free-standing (111) slab of nonpolar orthorhombic (Pbcn) HfO2 with 5 cation layers, hkl for a 4.9 × 5.7 × 5.2 Å cell, ε_biax = +3%, bare / one-shot HSE06 on r2SCAN+rVV10 orbitals and geometries (remark: this method missed its lab check; the k-mesh can miss a band edge) / ionization energy from the bulk VBM averaged over both surfaces: 8.34 eV
first transition state in the aqueous cleavage of the Si-N bond of Si(NH2)2-NH in the ring Si(NH2)2NH(SiH2NH) (a cluster model of silicon nitride) by water (helped by H3PO4), 3 further explicit waters, etchant at 1 mol/L, associative path; at this point: Si-O forms / ωB97M-V/SMD//B3LYP-D4 / Wiberg bond index (WBI) for the Si-N bond to the departing group: 0.78 / IAO partial charge of the central Si: 1.74 e / q_IAO(leaving N): -1.17 e / Wiberg index for the partially formed Si-O bond: 0.14